Computed values

Calculations on the bcc W Σ3 (112)[1-10] coherent twin boundary with Cu at the boundary (replacing W, 8.13 solute atoms per nm²) with r²SCAN + Landauer transport (remark: this method missed its lab check on pure metals' clean boundaries; the functionals differ widely on the added resistance; may not be converged) yield a change in specific resistance relative to the clean grain boundary of 0.23 fΩ m², an AR of 1.23 fΩ m², an average electron reflection coefficient of 50.7 % and a G/A (Landauer) of 0.4136 ×10¹⁵ S/m².

Calculations on H at the Σ3(111)[1-10] coherent twin boundary in fcc Al (at interstitial sites, 7.24 atoms nm⁻² of solute) with r²SCAN + Landauer transport (remark: this method missed its lab check on pure metals' clean boundaries; the solute hardly binds there; the solute's site lies off the boundary plane; may not be converged) yield a change in specific resistance relative to the clean grain boundary of 0.18 fΩ m², an AR of 0.315 fΩ m², an average electron reflection coefficient of 30.6 % and a G/A (Landauer) of 0.9704 ×10¹⁵ S/m².

Calculations on fcc Cu with Ti at its Σ7 (111) twist grain boundary (replacing Cu, 0.86 solute atoms per nm²) with r²SCAN + Landauer transport (remark: this method missed its lab check on pure metals' clean boundaries; the solute changed the boundary's structure; may not be converged) yield a change in specific resistance relative to the clean grain boundary of 0.079 fΩ m², an AR of 0.183 fΩ m², an average electron reflection coefficient of 17.0 % and a G/A (Landauer) of 0.9275 ×10¹⁵ S/m².

With LAK + Landauer transport, we obtain for the Cl-decorated Σ9 (114)[1-10] symmetric tilt grain boundary in fcc Rh (replacing Rh, 3.26 solute atoms per nm²) (remark: the same calculation in r2SCAN missed its lab check on pure metals' clean boundaries; the solute changed the boundary's structure; may not be converged; the boundary changed form in its last relaxation) a change in specific resistance relative to the clean grain boundary of 0.115 fΩ m², an AR of 0.514 fΩ m², an average electron reflection coefficient of 55.1 % and a G/A (Landauer) of 1.073 ×10¹⁵ S/m².

Calculations on the W-decorated Σ9 (114)[1-10] symmetric tilt grain boundary in fcc Ir (replacing Ir, 3.19 solute atoms per nm²) with PBEsol+SOC + Landauer transport (remark: the same calculation in r2SCAN missed its lab check on pure metals' clean boundaries; a lower structure may exist; may not be converged) yield a change in specific resistance relative to the clean grain boundary of 0.163 fΩ m², an AR of 0.747 fΩ m², an average electron reflection coefficient of 59.3 % and a G/A (Landauer) of 0.7936 ×10¹⁵ S/m².

Calculations on Ni substituting for Cu at the Σ5 (310)[001] symmetric tilt grain boundary in θ-CuAl2 (1.1 solute atoms per nm²) with PBEsol + Landauer transport (remark: the same calculation in r2SCAN missed its lab check on pure metals' clean boundaries; may include another fault beside the boundary; may not be converged) yield a change in specific resistance relative to the clean grain boundary of 0.010 fΩ m², an AR of 0.457 fΩ m², an average electron reflection coefficient of 30.4 % and a G/A (Landauer) of 0.6656 ×10¹⁵ S/m².

With LAK + Landauer transport, we obtain for the Σ3 (111) symmetric tilt grain boundary about the [1-10] axis in CsCl-type NiAl, with Ti substituting for Ni (solute coverage 3.52 atoms/nm²) (remark: the same calculation in r2SCAN missed its lab check on pure metals' clean boundaries; the solute changed the boundary's structure; may not be converged) a change in specific resistance relative to the clean grain boundary of 1.01 fΩ m², an AR of 1.73 fΩ m², an average electron reflection coefficient of 65.1 % and a G/A (Landauer) of 0.3760 ×10¹⁵ S/m².

With PBEsol + Landauer transport, we obtain for Ag at the Σ11 (332)[1-10] symmetric tilt grain boundary in bcc Mo (substituting for Mo, 1.07 solute atoms per nm²) (remark: the same calculation in r2SCAN missed its lab check on pure metals' clean boundaries; may not be converged) a change in specific resistance relative to the clean grain boundary of -0.057 fΩ m², an AR of 0.829 fΩ m², an average electron reflection coefficient of 50.8 % and a G/A (Landauer) of 0.6134 ×10¹⁵ S/m².

With r²SCAN + Landauer transport, we obtain for the Σ5 (210)[001] symmetric tilt GB in CsCl-type RuAl with Mn on Ru sites (solute coverage 0.84 atoms/nm²) (remark: this method missed its lab check on pure metals' clean boundaries; what a magnetic solute adds depends strongly on the functional; may not be converged) a change in specific resistance relative to the clean grain boundary of 0.18 fΩ m², an AR of 1.99 fΩ m², an average electron reflection coefficient of 72.7 % and a G/A (Landauer) of 0.3649 ×10¹⁵ S/m².